* trigonal Co3NiAg4Cu8 (space group P3m1): LDA (remark: doubtful: it includes the strain energy of another functional's geometry) mixing enthalpy with respect to P3m1 CoAgCu2 and P3m1 NiAgCu2 8.204 meV atom⁻¹